DFT results

## hydroxylated monoclinic HfO$_{2}$ ($\bar{1}$11) facet with 2.3 terminal OH and 2.3 μ-OH groups per nm², N atom (in C6H18N3Sn; bonded to 2 C and Sn) of the adsorbed product of the step O-H* + Sn(NMe2)4 → O-Sn(NMe2)3* + HNMe2, coverage 0.76 per nm²
r²SCAN on r²SCAN+rVV10 geometries results
remark: the product may have lower forms
ground-state partial charge on N from Bader analysis: -1.28 e
q$_{Bader}$(N) with the core hole (hole charge included): -1.19 e
core-hole-induced increase in the adsorbate's Bader electron count (overestimates CT): 0.19

## wurtzite GaN in P63mc, Li on Ga's site next to P on N's site, charge -2
r2SCAN results
average net Bader charge of 3 nitrogen atoms at a distance of 2.4 Å from the defect centre: -1.65 e
average net Bader charge of 3 gallium atoms at a distance of 2.9 Å from the defect centre: 1.38 e
average net Bader charge of 5 gallium atoms at a distance of 3.2 Å from the defect centre: 1.61 e
average net Bader charge of 3 gallium atoms at a distance of 3.7 Å from the defect centre: 1.60 e
Bader charge on a single N atom at 3.8 Å from the defect centre: -1.63 e

## bare, unpassivated (100) TiN, N atom (in C2H6N; bonded to 2 C, and to Ti of the surface) of the adsorbed product of the step Zr(NMe2)4 → Zr(NMe2)3* + NMe2*, coverage 0.86 per nm²
r²SCAN on r²SCAN+rVV10 geometries results
remark: the program warned about the relaxation's electronic state; the product may have lower forms; the hole is probably overscreened in this small cell
q$_{Bader}$(N) with the core hole (hole charge included): -1.19 e
core-hole-induced increase in the adsorbate's Bader electron count (overestimates CT): 0.58

## AlN (aluminum nitride) in F$\bar{4}$3m, no. 216
r2SCAN results
Bader atomic charge on N, site with 4 Al neighbours: -2.40 e
Bader atomic charge on Al, site with 4 N neighbours: 2.40 e

## β-Si3N4(0001) with 6.0 NH2 and 6.0 NH per nm², surface N atom (bonded to 2 H and Si, and to Hf of the adsorbate; donating an H bond to N; 0.1 Å below the adsorbate-free surface's top heavy atom; one of 3 alike) beside the adsorbed product of the step Hf-N-H* + Si2Cl6 → Hf-N-Si(SiCl3)Cl2* + HCl (earlier: HfCl4 binds at N-H and loses Cl as HCl, then NH3 replaces the grafted group's Cl with NH2, releasing HCl (three times); SiCl3 = trichlorosilyl), coverage 0.67 per nm²
r²SCAN on r²SCAN+rVV10 geometries results
remark: the product may have lower forms
ground-state partial charge on N from Bader analysis: -1.63 e
q$_{Bader}$(N) with the core hole (hole charge included): -1.46 e
CLS_max − CLS_min for N 1s over like atoms (initial state): 0.37 eV